First-principles data

Q: What does RPBE//rev-vdW-DF2 give for Ru(CH3C(CH)C(CH2)CH3) adsorbed on Ru(10-15) (remark: the same calculation in rev-vdW-DF2 missed its lab check)?
A: The formation energy, ΔE_form, using solid Ru, CH4 gas and H2 gas as references is 5.90 eV.

Q: What does HISS give for an O vacancy occupied by two H in amorphous InGaZnO4 (mean over sites, Fermi level at the conduction band minimum, against ½O2 and ½H2) (remark: a learned potential made the glass; not checked against measurements; some of its traps are shallow in r2SCAN, and may ionise in a larger cell)?
A: The energy of formation for charge state 0 is 4.02 eV.

Task: estimate the DD-PBE0 result for the fluorine-on-oxygen substitutional defect in amorphous indium-gallium-zinc oxide (In:Ga:Zn molar ratio of 2:1:1) (at an O site originally bonded to Zn at 1.91 Å, Zn at 1.95 Å, In at 2.13 Å, In at 2.14 Å, Fermi level at the conduction band minimum, against ½F2 and ½O2) (remark: a learned potential made the glass; not checked against measurements; one site in one model; may include the glass's own relaxation; includes a lasting rearrangement of the glass).
Answer: energy of formation for charge state -1 0.30 eV

Task: estimate the r2SCAN+rVV10//rev-vdW-DF2 result for Ta(NH2)Cl4 adsorbed on the nitrogen-terminated (10-11) face of epsilon-phase TaN (remark: the same calculation in rev-vdW-DF2 missed its lab check; a bond is so stretched that an adsorbate may be little more than its pieces; some starts fell apart, so it may be short-lived).
Answer: formation energy relative to Ta(s), HCl(g), NH3(g) and H2(g) -8.95 eV

Task: estimate the optB88-vdW//rev-vdW-DF2 result for SiN(C(CH3)(NCH(CH3)2))(CH(CH3)2) adsorbed on Si-terminated CoSi2(111) (remark: the same calculation in rev-vdW-DF2 missed its lab check).
Answer: ΔE_form (ref. CH4(g), NH3(g), SiH4(g), H2(g)) 4.50 eV

Task: estimate the HSE06 result for interstitial-type H defect near the interface of an orthorhombic Hf0.5Zr0.5O2(100) layer on non-crystalline SiO2 (4.0 Å into the orthorhombic Hf0.5Zr0.5O2 from interface 2, bonded to 1 O at charge +1, bonded to 2 Hf + 1 Zr at charge -1, Fermi level at the VBM of orthorhombic Hf0.5Zr0.5O2, against H2 molecules) (remark: one site in one model; not checked against measurements).
Answer: formation energy for a defect charge of +1 -2.71 eV and formation energy for a defect charge of -1 5.19 eV

Q: What does r2SCAN+rVV10//rev-vdW-DF2 give for CH2NCH adsorbed on the Al-terminated θ-CuAl2(001) surface (remark: the same calculation in rev-vdW-DF2 missed its lab check)?
A: The ΔE_form with CH4, NH3 and H2 gases as the energy reference is 2.30 eV.

Task: estimate the DD-PBE0 result for N on O's site in amorphous In-Ga-Zn oxide (In:Ga:Zn = 1:1:2) (at an O site originally bonded to Ga at 1.80 Å, Ga at 1.88 Å, Zn at 1.96 Å, Fermi level at the conduction band minimum, against ½N2 and ½O2) (remark: a learned potential made the glass; not checked against measurements, and a related check on crystals missed; a single hole may be bound too weakly; one site in one model).
Answer: energy of formation for charge state 0 4.37 eV

Task: estimate the r2SCAN+rVV10//rev-vdW-DF2 result for the B2 adsorbate on the Al/Sc-terminated Al3Sc(111) facet (remark: the same calculation in rev-vdW-DF2 missed its lab check; the surface itself rearranges; an adsorbed atom has sunk below the surface).
Answer: E_form using BH3 gas and H2 gas as references -1.52 eV

Q: What does optB88-vdW//rev-vdW-DF2 give for Ti(N(CH3)2)Cp adsorbed on Si-terminated TiSi(210) (axes b < c < a) (remark: the same calculation in rev-vdW-DF2 missed its lab check)?
A: The formation energy relative to Ti(s), CH4(g), NH3(g) and H2(g) is 4.35 eV.

Q: What does DD-PBE0 give for N2 as a molecular interstitial in an amorphous oxide with cation composition In:Zn = 1:3 (at a site beside a void where it rests at charge 0 as an N2 molecule, with N bonded to Zn at 2.27 Å, and N bonded to no metal, Fermi level at the conduction band minimum, against N2 gas) (remark: a learned potential made the glass; not checked against measurements; without dispersion; one site in one model)?
A: The energy of formation for charge state 0 is 1.65 eV.

Task: estimate the r2SCAN+rVV10//rev-vdW-DF2 result for the MoH adsorbate on Mo(321) (remark: the same calculation in rev-vdW-DF2 missed its lab check).
Answer: formation energy relative to Mo(s) and H2(g) -0.24 eV